First-principles data

## β-gallium(III) oxide, diffusion of interstitial Pt, +2 charge state
RPA+ on r2SCAN's orbitals results
remark: this method missed its lab check
[0 1 0] migration barrier: 1.36 eV

## BaSrMgSi2O7 [P21], Si vacancy, site 2a at 0.44 0.47 0.6
r2SCAN with HSE06 band edges results
(−/2−) double acceptor level above the valence band: 3.49 eV
(−/2−) double acceptor level below the conduction band: 2.80 eV
(2−/3−) triple acceptor level above the valence band: 4.51 eV
(2−/3−) triple acceptor level below the conduction band: 1.79 eV
(3−/4−) transition level above the valence band: 4.58 eV
(3−/4−) transition level below the conduction band: 1.72 eV

## CdMgO2 [R-3m, rhombohedral], F-for-O substitution, at the chemical potential limit most favorable to the defect
r2SCAN with HSE06 band edges results
formation energy with the Fermi level at midgap: -0.56 eV

## 3C-silicon carbide, diffusion of interstitial H, +1 charge state
RPA+ on HSE06's orbitals results
remark: this method missed its lab check
3D migration barrier: 0.60 eV

## GaMg4Sr(010) surface [Cmcm, orthorhombic], top layer a half-occupied layer of Mg, then Mg
r²SCAN results
work function: 3.5 eV

## ZnZrNb2O8 [P2], Al on Zn's site
HSE06 results
remark: further charges may be stable
(+/0) donor level above the valence band: 4.13 eV
(+/0) donor level below the conduction band: 0.72 eV

## magnesium diselenite [Pbcn, orthorhombic], Cu-for-Mg substitution
r2SCAN with HSE06 band edges results
remark: further charges may be stable
zero-phonon line for hole capture in charge state -1: 2.71 eV
Franck–Condon shift for hole capture at charge -1: 0.72 eV
mean energy of the phonons coupled to hole capture by a centre of charge -1: 61 meV
lower-bound estimate of the Huang–Rhys parameter S for hole trapping in charge state -1: 11.8
classical barrier ΔEb for non-radiative hole capture in the -1 charge state: 1.39 eV
emission maximum assuming radiative hole capture by a center of charge -1: 2.00 eV

## praseodymium oxyselenide(10-10) surface [P-3m1, trigonal], top layer a half-occupied layer of Se, then PrO
r²SCAN results
γ_surf: 1.1 J m⁻²

## monoclinic ZrO2 [P21/c], C on O's site next to C on O's site
r²SCAN results
remark: C_O–C_O(+6) may not be converged; a level of C_O–C_O may be missing
complex binding energy for (C_O–C_O)^{6+} formed from C_O^{3+} + C_O^{3+} (positive if bound): 1.86 eV

## Mg2ZnO3 [P-3m1], Cl on O's site, site 2d at 1/3 2/3 0.83
HSE06 results
(+/0) donor level above the valence band: 4.94 eV
(+/0) donor level below the conduction band: 0.03 eV

## monoclinic hafnia, Y–C defect pair (Y_Hf–C_O)
PBE0 results
remark: C_O–Y_Hf(+5) has rearranged away from the named sites; C_O–Y_Hf(+5) may not be converged
(5+/3+) transition level above the valence band: 2.68 eV

## nickel thiophosphate(001) surface [C2/m, monoclinic], top layer 3 S, then P
r2SCAN+rVV10 results
γ_surf: 0.2 J m⁻²